SrInBF6 (space group P1, no. 1) / r2SCAN+rVV10 / heat of formation: -3.17 eV per atom
Au2Sr5Ba4 (space group P2/m, no. 10) / r2SCAN+rVV10 / heat of formation: -0.24 eV per atom
Ge0.743Sr0.257Te (space group Fm-3m, no. 225), random substitutional alloy / r2SCAN+rVV10 / heat of formation: -0.48 eV per atom
ordered Hf0.25Zr0.75O2 (space group I-42m, no. 121) / r²SCAN / heat of formation: -3.73 eV per atom